Compound; Space group; Case; Theory; Remark; E_f [eV atom⁻¹]
monoclinic strontium aluminum arsenide Sr3Al2As4; C2/m, No. 12; -; HSE06; doubtful: it includes the strain energy of another functional's geometry; -1.06
Ti2Pt3Cu3; R32; -; PBEsol; -; -0.56
ZrMo2Se4Te2; Cm; sheet, 1 layer; PET-OMAD-S (machine-learned potential); doubtful: it includes the strain energy of another functional's geometry; -0.67
cubic beryllium mercury sulfide BeHg3S4; P-43m, No. 215; -; r2SCAN; -; -0.41
In5AlP4Sb2; Pm; -; SG4; -; -0.09
rhombohedral intermetallic YSc2Pd4Zn; R-3m, No. 166; -; r²SCAN+SOC; doubtful: it includes the strain energy of another functional's geometry; -0.82
Hf3ZrO2; C2/m; -; r2SCAN; -; -1.90
tetragonal intermetallic Ti4Co5Cu; P4/mmm, No. 123; -; r2SCAN; -; -0.20